crystal; system; theory; d(Mo–I) for the bond broken by the reaction [Å]; Mayer bond order of the Mo–I bond broken in the reaction; d(Al–N) for the bond broken by the reaction [Å]; Mayer bond order of the Al–N bond broken in the reaction; Mo-N bond distance (bond that forms during the reaction) [Å]; Mo–N Mayer BO (bond made in the reaction)
the transition state of the gas-phase ligand exchange MoO2I2 + Al(N(CH3)2)3 → MoO2(N(CH3)2)I + Al(N(CH3)2)2I; singlet path, step 2 of 2; ωB97X-D3(BJ); 2.92; 0.70; 1.94; 0.57; 2.14; 0.59